Compound  Symmetry  Case  Method  Remark  Result
gallium antimonide (GaSb)  -  Cl_Sb center  DD-RSH-CAM  -  distance from the Cl atom to its nearest neighbour, Ga (charge -2) 2.43 Å; displacement of the Cl atom from the lattice site (charge -2) 1.55 Å
hydroxylated monoclinic HfO2(-111), with 2.3 terminal OH and 2.3 bridging OH per nm²  -  band of the O-H stretch of OH bonded to two Hf (the lower in wavenumber of 2 such; one mode per cell) at the reacting site after the step O-HfCl3* + H2O → O-HfCl2(OH)* + HCl (earlier: HfCl4 binds at O-H and loses Cl as HCl), 1.3 nm² cell  rev-vdW-DF2  the product may have lower forms  mean length of the stretching bonds 0.977 Å
low-density a-InGaZnO4 model with ρ = 5.53 g·cm⁻³  -  In atom (bonded to 6 O; 3.56 Å from the defect) at an O vacancy (charge +2; the missing O was bonded to 3 In; nearest metals In at 2.3 Å, In at 2.4 Å, In at 3.0 Å, Ga at 3.5 Å and In at 3.6 Å)  r²SCAN  such values missed their lab check, which had only other elements; a learned potential made the glass; includes a lasting rearrangement of the glass  quadrupole coupling C_Q of ¹¹⁵In -197 MHz; field-gradient asymmetry η 0.58
clean W(110)  -  Cl atom (in Cl4Ta; bonded to Ta) of reacted TaCl5 (split into Cl4Ta (on W) and Cl (on W)), coverage 0.88 × 10¹⁴ cm⁻²  r²SCAN ΔSCF on r²SCAN+rVV10 geometries  its lab check passed, but had no case like this; other products may be lower  core-level Cl 2p3/2 binding energy (from the Fermi level, calibrated to one measured line) 198.44 eV
intermediate of the gas-phase oxidative addition Rh(EtCp) + H2 → RhH2(EtCp)  -  triplet spin state, new bonds formed and old bonds not yet broken  r²SCAN-D4//ωB97X-D3(BJ)  not checked against measurements  enthalpy at 298 K relative to the separated reactants -100.4 kJ/mol
monoclinic gallium(III) oxide  -  C_O–Si_Ga, lowest-energy structure taken separately for each charge  DD-r²SCAN  the pair may not be bound; not checked against measurements  lowest principal value of the elastic dipole (positive if it expands the crystal) (charge +1, Fermi level at the valence band top) -12.6 eV; middle principal value of the elastic dipole (positive if it expands the crystal) (charge +1, Fermi level at the valence band top) 4.3 eV; highest principal value of the elastic dipole (positive if it expands the crystal) (charge +1, Fermi level at the valence band top) 6.2 eV
cyclohexa-1,3-diene on the Ir(111) surface  -  1.61 nm² cell, chd: 1,3-cyclohexadiene  RPBE//rev-vdW-DF2  not checked against measurements; a forced packing, past saturation  mean adsorption energy per adsorbate (negative if bound) (3.1 per nm²) 0.09 eV; mean adsorption energy per adsorbate (negative if bound) (5.0 per nm²) 1.53 eV
hydroxylated α-Al2O3(0001), with 15.3 bridging OH per nm²  -  gain peak (mostly the antisymmetric deformation of CH3 bonded to Si; the higher in wavenumber of 2 such) in the infrared difference spectrum (after less before, reacting groups only, field normal to the surface, 20 cm-1 line width) of the step O-H* + SiMe3Cl → O-SiMe3* + HCl, 1.4 nm² cell  r²SCAN+rVV10  not checked against measurements; the product may have lower forms  infrared intensity gained (per cell, as that of one line of the same height) 7.5 km/mol
bilayer of α-In2Se3-type Ga2Se3 (fourfold side down) on α-In2Se3-type Ga2Se3 (fourfold side up) sliding from AcBbA BcCaB to AcBbA CaAbC stacking  -  stacking written from the bottom layer up, anion sites capitalized  rev-vdW-DF2  not checked against measurements  lattice constant (fixed at the lone layer's) 3.808 Å; change in the electrostatic potential step (vacuum above minus below) 50.0 mV; switchable 2D polarization (half the magnitude of the change in the vertical dipole per area) 0.221 pC/m; 2D elastic constant C11 of one layer 83.9 N/m; 2D elastic constant C12 of one layer 37.5 N/m
Sc2RuIn  P4/mmm  (101) top surface, current in that plane and perpendicular to [010], single crystal with fully diffuse surfaces  r²SCAN + a Boltzmann size-effect model  not checked against measurements; its bulk resistivity comes from a calculation that missed its lab check  thin-film resistivity at 295 K (5 nm thick) 28.2 μΩ cm; thin-film resistivity at 295 K (10 nm thick) 19.5 μΩ cm; thin-film resistivity at 295 K (20 nm thick) 14.8 μΩ cm
Si(111) with one H bonded to every outermost Si atom  -  etch step (*Si)Ge(OH)3 + H2O(g) → *SiH + Ge(OH)4(g) (H2O breaking the last Ge-Si back bond), simulation cell with a 1.15 nm² cross-section parallel to the surface  transition-state theory on RPBE//r²SCAN+rVV10  r2SCAN+rVV10 missed its lab check on barriers  log10 of the rate of crossing the barrier in s⁻¹ (from the gas at 1 Torr, per free site, 25 °C) -27.4; log10 of the rate of crossing the barrier in s⁻¹ (from the gas at 1 Torr, per free site, 250 °C) -15.0; log10 of the rate of crossing the barrier in s⁻¹ (from the gas at 1 Torr, per free site, 600 °C) -8.3; log10 of the rate constant of crossing the barrier in s⁻¹ (from the adsorbed state, 25 °C) -19.3
S(O)2(OH)(OOH) + Si(OH)3(CH2SiH3) reaction yielding H2SO4 + Si(OH)3(OCH2SiH3) in water  -  1 mol dm⁻³ in pure water, undissociated forms, no explicit solvent  PBE0-D3(BJ)/SMD//B3LYP-D4  checked against only a few measurements  Gibbs energy of reaction at 25 °C -321.5 kJ/mol
reaction NH* → H* + N* on Mo/N-terminated β-Mo2N(001)  -  -  r²SCAN+rVV10//rev-vdW-DF2  not checked against measurements  reaction energy (each species adsorbed separately) -0.04 eV
AlCl3 on O-terminated TiN(111), with 1 ML O in the next-layer N sites and 1/3 of the O atoms capped by H  -  adsorbed as the whole molecule, 1.08 per square nanometre  r²SCAN+rVV10  an idealized termination  deformation energy of the surface 0.57 eV; deformation energy of the adsorbate 1.12 eV; interaction energy of the deformed adsorbate and surface -4.23 eV; nonlocal dispersion term of the adsorption energy -0.41 eV; zero-point energy change on adsorption 0.04 eV; highest harmonic wavenumber of the adsorbate 673 cm-1
Gd-substituted m-phase ZrO2 (P21/c) with a Gd cation fraction of 6.25% and a compensating O-vacancy fraction of 1.56%  -  in-plane cell vectors of the polar phase's (111) plane scaled by +2% biaxial strain, own orientation of lowest energy, one special quasi-random Zr30Gd2O63 cell  LDA  not checked against measurements  shortest edge of the pseudocubic cell 4.961 Å; middle edge of the pseudocubic cell 5.093 Å; longest edge of the pseudocubic cell 5.310 Å
fcc Cu(111) / Y-terminated C15 Al2Y(111) junction  -  bottom layer named first, 19:4 surface-cell coincidence, residual strain ≤ 0.4%, close-packed rows at 23° to those of the preceding crystal  PBEsol + Landauer transport  the same calculation in r2SCAN missed its lab check on sharp joins of pure metals; an idealized interface  specific resistance 1.63 fΩ m²; mean electron reflection probability (incident from the lower Cu) 72.2 %; mean electron reflection probability (incident from the upper Al2Y) 29.0 %; Landauer conductance per area 0.3093 ×10¹⁵ S/m²